Within rev-vdW-DF2, an adlayer of NH2 on Al-terminated D023-ZrAl3(110) (1.47 nm² cell) (remark: not checked against measurements; the surface itself rearranges) is found to have a mean formation energy per adsorbate (10.2 per nm², against NH3(g) and H2(g)) of -0.81 eV.